According to BLYP, tetragonal PbTiO3 (space group P4mm, #99) has a photon energy at which the absorption coefficient reaches 10 μm⁻¹ of 3.098 eV, a reflectance R at λ = 589 nm of 20.74 %, a real part of the complex refractive index at 589 nm of 2.672, a k (589 nm) of 0.000, a real part of the complex refractive index at 193 nm of 2.149 and a k (193 nm) of 2.115. When it is measured, the refractive index is 2.75 (tetragonal, at 589 nm).